We ran PET-OMat-S (machine-learned potential) on orthorhombic LaIn2Ga4 in Cmm2 (remark: doubtful: the cell and its end members may not have kept one structure) and found that its energy of mixing ΔE_mix (reference states: LaIn6 and LaGa6, both in space group P4/nbm) is 38.06 meV/atom.